DFT results

Task: estimate the ωB97M-V/C-PCM//B3LYP-D4 result for the aqueous reaction HF + H14OSi9 (SMILES O[Si]12[SiH2][SiH]3[SiH2][SiH]([SiH2][SiH]1[SiH2]3)[SiH2]2) → H15FOSi9 (SMILES O[Si]1(F)[SiH2][SiH]2[SiH2][SiH2][SiH2][SiH]([SiH2]2)[SiH2]1) (1 M undissociated species in pure water, implicit solvent only) (remark: checked against only a few measurements).
Answer: ΔG of reaction (25 °C) -107.3 kJ mol⁻¹

Task: estimate the RPBE//rev-vdW-DF2 result for cyclo[CCCHCH(O)CHCH]* + O* → cyclo[CCCCHCH(O)CH]* + OH* on Mo(110) (remark: not checked against measurements).
Answer: ΔE_rxn (species adsorbed separately) 1.50 eV

Task: estimate the r2SCAN on r2SCAN+rVV10 geometries result for a C atom (bonded to 2 H, C and Ga; one of 3 alike) of intact adsorbed GaEt3 on (101)-oriented α-cristobalite SiO2 with a single-silanol surface concentration of 4.9 × 10¹⁴ cm⁻² (adsorbed at an areal density of 0.61/nm²).
Answer: ground-state q_Bader(C) -0.30 e, Bader charge of C with the core hole (hole charge included) -1.15 e, ΔN_Bader of the adsorbate (core-hole state minus ground state, overestimates charge transfer) 0.07 and difference between the highest and lowest initial-state C 1s shifts of like atoms 0.33 eV

Task: estimate the HSE06 (partly with r2SCAN force constants) + T-matrix and Boltzmann transport result for a nickel-for-boron substitution (NiB) in cubic boron monoarsenide (F-43m) (defect density 1e20 cm-3, -1 charge state, 2 unpaired spins, electron-phonon scattering not included) (remark: the same calculation in r2SCAN missed its lab check on dopants that give free carriers; leaves out scattering by the defect's spin or reorientation; from a small supercell, whose images affect the defect strongly; rough, as an atom is too loosely held to be harmonic).
Answer: phonon heat conductivity at a temperature of 200 K 77.7 W/mK, phonon heat conductivity at a temperature of 400 K 75.0 W/mK and phonon heat conductivity at a temperature of 600 K 68.5 W/mK

Q: What does transition-state theory on rev-vdW-DF2//r2SCAN+rVV10 give for the reaction C5H7O2* + H2 → Hacac + H* at a full inhibitor layer of acetylacetone (enol) (bound by Hacac → C5H7O2* + ½ H2; 2.5 per nm²) on clean ruthenium (0001) surface (surface cell area 1.57 nm², p = 10 Pa) (remark: r2SCAN+rVV10 missed its lab check on layers' densities and losses; the adsorbed molecule has a nearly broken bond; with estimated vibrations)?
A: The log10(k/s⁻¹) from the adsorbed state at 250 °C is 9.8.

Task: estimate the DFT (PBEsol) result for distrontium stannate (P4_2/ncm).
Answer: ε_s (at 0 K) 14.9

Task: estimate the DFT (PBEsol) result for wz-AlN with La on 16.7% of all cation sites, added plane by plane to adjacent (0001) layers (Al40La8N48 supercell, cell shape and volume relaxed to zero stress) (remark: not checked against measurements).
Answer: unit-cell parameter a 3.228 Å and lattice constant c 5.280 Å

Q: What does r2SCAN+rVV10 give for perovskite-phase SrTiO3 with 1 aluminum and 1 tantalum co-substituted for titanium in every 8 formula units (lowest in energy of the configurations tested, no applied stress, space group Pm, referred to pseudocubic axes a ≤ b ≤ c) (remark: not checked against measurements; omits the quantum motion that keeps real SrTiO3 non-polar; includes local shifts around the defects)?
A: The mean Ti polar displacement ⟨u_a⟩ is 0.029 Å, the b component of the average Ti polar displacement is 0.027 Å and the mean Ti polar displacement ⟨u_c⟩ is 0.000 Å.

Q: What does hybrid DFT (HSE06) give for V_O with added N near the a-Al2O3/a-InGaZnO4 interface (d_int = 0.6 Å (in a-Al2O3, from interface #1)) (remark: one site in one model; its depth differs with its charge)?
A: The integrated spin density in charge state +1 is 0.00 μB, the shortest bond distance from the N atom, to a neighbouring O, charge state +1 is 1.52 Å and the net atomic charge on the N atom from IAO population analysis, charge state +1 is -0.56 e.

Q: What does harmonic transition-state theory on RPBE//rev-vdW-DF2 give for the dissociation step *Co(CH2CHCH)(CO)3 → *Co(CO)3 + *CH2CHCH on the (110) facet of CoAl terminated by both Al and Co (remark: the program warned about an electronic state)?
A: The log10(k_1/s⁻¹), forward step, T = 200 °C is 12.1, the log10(k_1/s⁻¹), forward step, T = 300 °C is 12.2, the log10(k_1/s⁻¹), forward step, T = 400 °C is 12.2 and the log10 of the reverse rate constant in s⁻¹ at 300 °C, per site at unit coverages is 12.0.

Q: What does hybrid DFT (HSE06) give for a sodium-for-titanium substitution (NaTi) in lead zirconate titanate 50/50 (R3m) (remark: this charge state isn't settled)?
A: The closest sodium–oxygen distance, charge state +2 is 2.14 Å, the off-centre displacement of the Na atom at charge +2 is 0.21 Å, the closest sodium–oxygen distance, charge state +1 is 2.16 Å, the off-centre displacement of the Na atom at charge +1 is 0.14 Å, the closest sodium–oxygen distance, charge state -3 is 2.15 Å and the off-centre displacement of the Na atom at charge -3 is 0.07 Å.

Task: estimate the DFT (r2SCAN) result for an O atom (bonded to 2 Ga and 1 Zn; to 1 Ga and 2 Zn without the defect; 2.62 Å from the defect) at an O vacancy holding one H (charge -1; as H on metal; the missing O was bonded to 1 In, 1 Ga and 1 Zn; nearest metals Zn at 1.5 Å, Ga at 1.6 Å, In at 2.4 Å, Ga at 3.1 Å and Zn at 3.3 Å) in amorphous phase of In-Ga-Zn-O with 1:3:2 cation stoichiometry (remark: not checked against measurements; a learned potential made the glass; the structure isn't a minimum in HSE06; metals trap two of the electrons, and in HSE06 such forms are almost never as stable as charge +1; without the cell's charged background, about 0.2 eV higher per unit of positive charge; with the core hole its sign may differ).
Answer: initial-state O 1s core-level binding energy shift relative to the O average in the defect-free film -0.03 eV and initial-state chemical shift of the O 1s XPS binding energy from the same atom's defect-free value -0.32 eV

Task: estimate the LAK on r2SCAN geometries result for an In atom (neighbours O at 2.11, 2.16, 2.16, 2.18 and 2.27 Å; nearest metal Zn at 3.05 Å; 2.26 Å from the defect) at an O vacancy (charge +1; the missing O was bonded to 3 In and 1 Ga; nearest metals In at 2.1 Å, In at 2.3 Å, Ga at 2.3 Å, In at 2.5 Å and Ga at 3.4 Å) in glassy InGaZnO4 (remark: a learned potential made the glass; it may ionize in a larger cell; this form is never the stable one in HSE06).
Answer: s-like net spin within the atom's PAW radius 0.027 electrons, p-projected spin density integrated over the atomic PAW sphere 0.012 electrons and n_d↑ − n_d↓ in the atom's PAW sphere 0.003 electrons

Q: What does ωB97M-V/C-PCM//B3LYP-D4 give for aqueous V-O scission with F⁻ as the etching species (VO(OH)2-OVO(OH)2 cluster for V2O5) (3 additional explicit water molecules, 1 M etchant, pathway in which the metal first binds the incoming group) (remark: this method missed its lab check; the metal has fewer neighbors than in many solids, so may react far more easily than its film; the metal may hold too few waters; ωB97M-V's barriers on metals are below measured ones; forms with a further bridge, which can be much lower, were left out)?
A: The Δ‡G at 25 °C (greatest increase from the reactants or any preceding local minimum) is 32.5 kJ mol⁻¹ and the log10 of the reaction rate per bond in 1/s from the Eyring equation at 25 °C with 1 M etchant is 7.1.

Task: estimate the ωB97X-D3(BJ) result for gaseous Se(SiH3)2⁺ (doublet, cation of: bis(silyl)selenium).
Answer: Hirshfeld atomic charge of Se 0.30 e, Hirshfeld charge on each silyl ligand 0.35 e, Hirshfeld spin population on the Se atom 0.86 and Hirshfeld spin population on each silyl ligand 0.07

Task: estimate the HSE06-D3(BJ)//r2SCAN+rVV10 result for the etch step (*Si)3Si• + CF4(g) → (*Si)3SiF + CF3(g) (the dangling bond taking F from CF4) on Si(111), with one H on each top Si atom (1.15 nm² cell) (remark: this method missed its lab check on barriers; semilocal DFT tends to lower or remove radicals' barriers).
Answer: forward barrier from the adsorbed state 1.55 eV, transition-state energy minus the sum of the isolated reactant energies 1.43 eV, activation energy of the reverse reaction starting from the adsorbed products 1.72 eV and overall activation energy (maximum energy rise from any state to any later state, desorption included) 1.55 eV

Task: estimate the B3LYP-D4/C-PCM result for the first TS in the Si-C bond-breaking reaction of OH⁻(aq) with the SiCN model cluster Si(NH2)3-CH2SiH3 (3 further explicit waters, etchant at 1 mol/L, associative path; at this point: Si-O forms).
Answer: internuclear distance of the scissile Si–C bond to the leaving group 1.889 Å, unsigned wavenumber of the imaginary mode 145 1/cm, Si-O distance (forming bond) 2.378 Å and attack angle relative to the bond to the leaving group 84 °

Q: What does rev-vdW-DF2 give for the reaction Ir(CH2CHCH2)2* + O* → Ir(CH2CHCH2)(CH2CCH2)* + OH* on Ir(211)?
A: The d_TS(C-H), breaking bond is 1.34 Å, the H-O bond length in the transition state (forming bond) is 1.29 Å, the ν‡ (magnitude of the imaginary frequency, fixed slab) is 1401 1/cm, the q_ads(TS), net Bader charge is -0.90 e and the zero-point energy contribution to the forward activation barrier is -0.12 eV.

Q: What does HSE06 + Boltzmann transport with a constant relaxation time give for Sn2AuLi2 (I4_1/amd) (DFT-r2SCAN optimised crystal structure) (remark: the same calculation in r2SCAN missed its lab check on Hall coefficients for a constant mean free path)?
A: The ordinary low-field Hall coefficient R_H for B ∥ a at 295 K (negative for electrons) is 3.46 ×10⁻¹⁰ m³/C, the ordinary weak-field Hall coefficient at 295 K with the field along the c axis (negative for electron-like carriers) is 2.31 ×10⁻¹⁰ m³/C and the low-field ordinary Hall constant at 295 K, averaged over field directions (positive if hole-like) is 3.07 ×10⁻¹⁰ m³/C.

Task: estimate the r2SCAN+rVV10 result for the etch step *Al + *OH + HCl(g) → *Al-Cl + H2O(g) (HCl turning OH into H2O) on hydroxylated α-Al2O3(0001), with 15.3 bridging OH per nm² (1.37 nm² cell) (remark: not checked against measurements).
Answer: reactant adsorption energy before reaction (negative means binding) -0.50 eV and net reaction energy including product desorption, relative to the separated reactants 0.36 eV

Q: What does a collision-limit estimate on r2SCAN-D4//PBE0-D3(BJ) give for the gas-phase reaction [In(NH2)3]2 → 2 In(NH2)3 (remark: not checked against measurements)?
A: The upper-bound log10 k(p→∞) at 200 °C, with k in s⁻¹ is -2.6, the upper-bound log10 k(p→∞) at 300 °C, with k in s⁻¹ is 1.2 and the upper-bound log10 k(p→∞) at 400 °C, with k in s⁻¹ is 4.0.

Task: estimate the transition-state theory on r2SCAN+rVV10 result for one Xe atom in organosilicate glass (SiCOH) with CH3/Si = 1 (Si22C22O33H66 model) (at the bottleneck of one simulation cell, centered 1.88 Å from the nearest atom of the unperturbed glass, shortest guest–host contact Xe···H 2.90 Å) (remark: not checked against measurements; the glass is a bond-switching model; what the saddle joins is unconfirmed; the barrier is only a lower bound for its path; one of the path's saddles is unconfirmed, so the barrier may be too low; uncertain by an order of magnitude or more; a real film may be far more permeable).
Answer: common logarithm of that cell's permeation coefficient in mol/(m s Pa) for a dilute gas at 25 °C -21.7, common logarithm of that cell's permeation coefficient in mol/(m s Pa) for a dilute gas at 200 °C -18.9 and common logarithm of that cell's permeation coefficient in mol/(m s Pa) for a dilute gas at 400 °C -17.4

Task: estimate the r2SCAN + Boltzmann transport with a constant relaxation time result for MoLu6Sb2 (P-62m) (DFT-r2SCAN optimised crystal structure) (remark: this method missed its lab check on Hall coefficients for a constant mean free path; without dispersion, so weakly bound layers or chains may lie too far apart; a component's sign depends on the scattering that is assumed; so anisotropic that a polycrystal's value can lie far from the mean).
Answer: ordinary low-field Hall coefficient R_H for B ∥ a at 295 K (negative for electrons) -131 ×10⁻¹⁰ m³/C, ordinary weak-field Hall coefficient at 295 K with the field along the c axis (negative for electron-like carriers) -18.3 ×10⁻¹⁰ m³/C and low-field ordinary Hall constant at 295 K, averaged over field directions (positive if hole-like) -93.2 ×10⁻¹⁰ m³/C

Q: What does r2SCAN on r2SCAN+rVV10 geometries give for w-Zn0.667Mg0.333O with a 180° domain wall on (11-20) (armchair IDB, one randomly generated alloy supercell, N = 240 sites) (remark: not checked against measurements)?
A: The σ_DW is 178 mJ/m² and the mean E_b for domain wall motion by one step, wall kept flat is 119 mJ/m².